First-principles data

crystal	symmetry	case	functional	remark	result
Co<sub>2</sub>SiZn	Fm-3m	-	r2SCAN meta-GGA	-	calculated electronic band gap 0.00 eV
NaLaRu3OsAs4	P2	-	r2SCAN meta-GGA	-	bulk modulus B<sub>0</sub> 77 GPa
As<sub>2</sub>S<sub>3</sub>Sc<sub>4</sub>	C2/m	-	r2SCAN+rVV10	-	average volume per atom 20.8 Å3/atom
Cs<sub>2</sub>F<sub>6</sub>Pt	P-3m1	-	r2SCAN meta-GGA	-	E<sub>form</sub> -2.40 eV per atom
N<sub>5</sub>Ta<sub>3</sub>Ti<sub>3</sub>	P6<sub>3</sub>mc	-	r2SCAN meta-GGA	-	average volume per atom 10.7 Å3/atom
Mn<sub>4</sub>ScTa	R3m	-	r2SCAN meta-GGA	-	bulk modulus B<sub>0</sub> 65 GPa
O<sub>7</sub>Ta<sub>2</sub>Ti	C2/m	-	r2SCANh	-	calculated direct band gap 2.87 eV; calculated E<sub>g</sub> (with SOC) 2.86 eV; volumetric mass density 6.53 g/cc; energy relative to competing phases 37 meV atom⁻¹
Fe<sub>3</sub>MnN<sub>4</sub>	I-42m	(110) face	r2SCAN meta-GGA	-	surface energy γ 1.54 J m⁻²
tetragonal Mn2B	I4/mcm	(332) surface	r2SCAN meta-GGA	-	surface energy γ 2.61 J m⁻²
Cr<sub>3</sub>SiSr	Pmma	-	r2SCAN meta-GGA	-	E<sub>form</sub> -0.17 eV per atom
CoCrLaSi<sub>2</sub>	P4/nmm	-	DFT (PBEsol)	-	maximum local magnetic moment 1.89 μ_B; volume magnetization μ<sub>0M</sub> 0.00 T; spin polarization ratio at the Fermi energy (absolute value) 0.00 %; energetic preference for ferromagnetism over the lowest-lying alternative ordering -103 meV per magnetic atom
Cu2AgIn3	Fmm2	-	r2SCAN meta-GGA	-	net magnetic moment μ 0.00 μB per atom
AlTa3N6	C2/m	-	r2SCAN meta-GGA	-	net magnetic moment μ 0.00 μB per atom
InVMo2Se6	P3m1	-	r2SCAN meta-GGA	-	maximum local magnetic moment 1.32 μ_B; volume magnetization μ<sub>0M</sub> 0.00 T; spin polarization ratio at the Fermi energy (absolute value) 0.00 %; energetic preference for ferromagnetism over the lowest-lying alternative ordering -61 meV per magnetic atom
TaV2C2	C2/m	-	r2SCAN meta-GGA	-	E<sub>form</sub> -0.63 eV per atom
MgTa2O5	Pca21	-	r2SCAN meta-GGA	-	volumetric mass density 8.62 g/cc; energy relative to competing phases 15 meV atom⁻¹; crystal binding energy relative to isolated atoms 6.94 eV per atom
HgMnS2	R3m	-	r2SCAN meta-GGA	-	E<sub>form</sub> -0.64 eV per atom
Ge<sub>5</sub>Nb	I4/mcm	-	r2SCAN meta-GGA	-	E<sub>form</sub> 0.07 eV per atom
MnN<sub>5</sub>Zr<sub>3</sub>	P2/m	-	r2SCAN+rVV10	-	average volume per atom 13.3 Å3/atom
AsTeO4Br	I4/mmm	-	r2SCAN+rVV10	-	volumetric mass density 4.08 g/cc; energy relative to competing phases 71 meV atom⁻¹; crystal binding energy relative to isolated atoms 3.64 eV per atom
Ge<sub>3</sub>LaTi	P6<sub>3</sub>/mmc	-	r2SCAN meta-GGA	-	volumetric mass density 6.58 g/cc; energy relative to competing phases -58 meV atom⁻¹; crystal binding energy relative to isolated atoms 4.82 eV per atom; density of states at the Fermi level 0.25 per eV per atom
C<sub>5</sub>Hf<sub>4</sub>Nb	R-3m	-	r2SCAN meta-GGA	-	average volume per atom 12.2 Å3/atom
BBe<sub>3</sub>Si<sub>2</sub>Zr<sub>3</sub>	Fdd2	-	r2SCAN meta-GGA	-	shear modulus 128 GPa; Young's modulus of elasticity 301 GPa
F<sub>2</sub>MoO<sub>4</sub>Ti	Pm	-	HSE06 hybrid DFT	-	calculated electronic band gap 3.58 eV
Ba<sub>2</sub>O<sub>2</sub>Pt	I4/mmm	-	r2SCAN meta-GGA	-	bulk modulus B<sub>0</sub> 79 GPa
Ag<sub>2</sub>CoGe<sub>2</sub>Te<sub>5</sub>	Pca2<sub>1</sub>	-	r2SCAN+rVV10	the magnetic order is undecided	net magnetic moment μ 0.10 μB per atom
AlO<sub>6</sub>V<sub>3</sub>	Ia-3	-	r2SCAN+U	-	calculated electronic band gap 0.69 eV
O<sub>4</sub>Sc<sub>3</sub>	P-3m1	-	r2SCAN meta-GGA	the magnetic order is undecided	net magnetic moment μ 0.08 μB per atom
Se<sub>7</sub>Sn	P1	-	r2SCAN+rVV10	-	volumetric mass density 5.13 g/cc; energy relative to competing phases 38 meV atom⁻¹; crystal binding energy relative to isolated atoms 2.93 eV per atom; density of states at the Fermi level 0.04 per eV per atom
LaVF7	C2/c	-	r2SCAN+U+rVV10	the magnetic order is undecided	net magnetic moment μ 0.11 μB per atom
Mg3MnScN4	Cm	-	HSE06 hybrid DFT	-	net magnetic moment μ 0.00 μB per atom
CCaFSb	Pm	-	r2SCAN meta-GGA	-	average volume per atom 18.8 Å3/atom